Relaxed structures from a DFT study of an ordered monolayer of the phosphonic acid C8H19O3P (R-PO(OH)2 → RPO3H* + ½ H2, R = octyl) on bare Ag(111)

They can include metastable forms, forms that only their symmetry keeps from distorting, and reference structures, such as a clean host or a free molecule. Many lattices were held, and may come from another functional. Learned potentials proposed many of the starting structures, and made any amorphous part.

A slab (28 Ag, 16 C, 36 H, 6 O and 2 P atoms), relaxed in rev-vdW-DF2 with the first 14 atoms held:
88
Lattice="-10.089 -2.4964 0 0 -4.9927 0 0 0 42" pbc="T T F"
Ag -7.206 -5.825 1
Ag -4.324 -5.825 1
Ag -8.648 -3.328 1
Ag -5.765 -3.328 1
Ag -2.882 -3.328 1
Ag 0 -3.328 1
Ag -1.441 -0.832 1
Ag -8.648 -6.657 3.354
Ag -7.206 -4.161 3.354
Ag -4.324 -4.161 3.354
Ag -1.441 -4.161 3.354
Ag -5.765 -1.664 3.354
Ag -2.883 -1.664 3.354
Ag 0 -1.664 3.354
Ag -5.798 -5.004 5.72
Ag -2.902 -5.013 5.712
Ag -0.021 -4.991 5.739
Ag -7.226 -2.509 5.744
Ag -4.355 -2.504 5.711
Ag -1.451 -2.517 5.714
Ag -8.68 -5.001 5.753
Ag -2.932 -3.37 8.037
Ag -1.527 -0.848 8.037
Ag -4.341 -5.852 8.06
Ag -7.241 -5.831 8.071
Ag -0.053 -3.376 8.133
Ag -8.656 -3.333 8.063
Ag -5.773 -3.33 8.076
O -0.998 -2.127 9.947
O -9.329 -2.744 10.148
O -7.17 -5.394 10.321
O -5.323 -3.564 10.425
O -4.706 -5.991 10.622
H -4.997 -1.971 10.68
P -5.856 -4.9 10.94
P -0.101 -1.277 10.889
H -8.519 -5.125 11.216
H -1.689 -4.66 11.47
O -9.287 -4.751 11.767
H -2.567 -2.105 12.027
C -1.179 -0.442 12.073
H -7.283 -6.68 12.617
C -6.103 -4.858 12.726
H -0.544 -4.897 12.8
C -2.203 -1.361 12.758
H -6.886 -4.096 12.884
H -3.089 -5.753 13.027
H -5.183 -4.49 13.211
C -6.559 -6.206 13.306
H -5.693 -1.897 13.372
H -3.032 -3.762 13.823
H -0.801 -2.665 13.797
C -1.71 -2.075 14.018
H -8.072 -5.354 14.577
C -2.807 -2.983 14.576
H -8.388 -2.864 14.561
C -7.214 -6.045 14.678
H -3.741 -2.394 14.684
H -1.419 -1.325 14.781
C -7.698 -2.371 15.276
H -6.505 -5.56 15.378
H -6.841 -3.061 15.4
H -3.812 -5.344 15.632
H -1.564 -4.242 15.833
C -2.497 -3.65 15.914
C -3.641 -4.549 16.384
H -4.578 -3.957 16.412
H -9.26 -6.492 16.489
H -9.594 -3.995 16.537
C -8.404 -2.189 16.619
H -2.3 -2.872 16.677
C -8.898 -3.495 17.239
H -7.716 -6.681 17.328
H -8.045 -4.189 17.363
H -4.784 -1.874 17.453
H -2.489 -0.802 17.72
C -3.415 -5.193 17.751
C -4.588 -6.07 18.19
H -5.513 -5.474 18.284
H -3.239 -4.401 18.503
H -0.719 -2.611 18.525
H -0.345 -0.098 18.461
C -9.592 -3.297 18.587
C -0.007 -2.105 19.199
H -4.398 -1.559 19.162
H -8.89 -2.806 19.286
H -9.266 -5.302 19.38
H -0.519 -1.935 20.16
